Calculated properties

MoReS4 [C2/m], sheet, 2 layers
functional: LDA
E$_{vac}$ − E$_{F}$: 4.7 eV

NiCu$_{2}$ (001) [I4/mmm], 10.6 Å thick
functional: PBE
E$_{vac}$ − E$_{F}$: 4.6 eV

FeTi$_{2}$S$_{4}$ (001) [C2/m], 10.0 Å thick
functional: RPBE
remark: doubtful
E$_{vac}$ − E$_{F}$: 4.8 eV

TiNbGe4 [F222], (110) surface, 8.6 Å film
functional: LDA
E$_{vac}$ − E$_{F}$: 4.3 eV

hcp Cu (10$\bar{1}$0) [P6$_{3}$/mmc], 13.1 Å thick
functional: LDA
E$_{vac}$ − E$_{F}$: 5.0 eV
measured: Cu (phase not stated): work function 4.65 eV (clean surface in vacuum)

L11 NiCu (11$\bar{2}$0) [R$\bar{3}$m], 6.2 Å thick
functional: PBEsol
E$_{vac}$ − E$_{F}$: 4.6 eV

InBi (100) [P4/nmm], 14.7 Å thick
functional: PBEsol
E$_{vac}$ − E$_{F}$: 4.1 eV

LiIr [P-6m2], (11-20) surface, 4.0 Å film
functional: RPBE
E$_{vac}$ − E$_{F}$: 3.5 eV

NbMoCr2N2 [P4mm], (110) surface, 8.5 Å film
functional: PBEsol
remark: doubtful
E$_{vac}$ − E$_{F}$: 4.1 eV

YCI, two-dimensional crystal
functional: LDA
E$_{vac}$ − E$_{F}$: 4.5 eV

AuGa2 [Fm-3m], (110) surface, 8.8 Å film
functional: PBE+D3
E$_{vac}$ − E$_{F}$: 4.5 eV

PtCuAl2 [P21], (001) surface, 4.8 Å film
functional: AM05
E$_{vac}$ − E$_{F}$: 4.5 eV

pyrite-type NiS2 [Pa-3], (001) surface, 8.3 Å film
functional: r2SCAN
E$_{vac}$ − E$_{F}$: 4.9 eV

MnCo (110) [Pm$\bar{3}$m], 7.9 Å thick
functional: r2SCAN
E$_{vac}$ − E$_{F}$: 4.5 eV

B31 RhGe (100), 8.5 Å thick
functional: AM05
E$_{vac}$ − E$_{F}$: 4.5 eV

α-ZrSi [Pnma], (010) surface, 3.8 Å film
functional: rVV10
E$_{vac}$ − E$_{F}$: 4.0 eV